Sb_{Ta} in C15 V₂Ta (#227) (1/8 substitution) was studied in r2SCAN, where its average DOS within approximately ±0.4 eV of the Fermi level equals 1.145 states/eV per atom. Within RPA@r2SCAN, Nb2Co5Ir (I4/mmm) is found to have an E_f of -0.17 eV/atom. Within r2SCAN-L, trigonal WTa₂N₃ (#143) is found to have an average DOS within approximately ±0.4 eV of the Fermi level of 0.384 states/eV per atom. Within MACE-MPA-0 (machine-learned potential), cubic Al₄Fe₃VMn₄Ti₄ (#215) is found to have a Hill shear modulus of 86.74 GPa, a Young's modulus (Voigt–Reuss–Hill average) of 214.3 GPa, a highest phonon frequency at q = 0 for the cell used in the calculation of 345.8 cm⁻¹, a Poisson's ratio (Hill) of 0.235, a polycrystalline longitudinal elastic wave velocity vl of 6.533 km s⁻¹ and a S-wave velocity of the polycrystalline material of 3.843 km s⁻¹. V_{Al}⁰ (site 8 of 8) in monoclinic Al₈Mo₂Ti (#8) (vs. pure elements, 33 atoms/cell) was studied in HSE06 (remark: doubtful: it includes the strain energy of another functional's geometry), where its E_form equals 2.11 eV. Sb2SnTe4Se (P1) was studied in MS-B86bl (remark: doubtful), where its hole effective mass mh* harmonically averaged over directions equals 0.425 m₀. Within AM05, the (100) surface of tetragonal HfSc₂Ge₂ (#127) (14.2 Å thick film) (remark: doubtful: it includes the strain energy of another functional's geometry) is found to have a specific surface energy of 2.04 J/m2. Mg6TeSe5 (C2/m) was studied in PBEsol, where its low-frequency dielectric constant equals 19.7.